First-principles data

* KGeVCl6 [P312], (11-20) surface, 13.0 Å film: DFT-HSE06 electron affinity 4.6 eV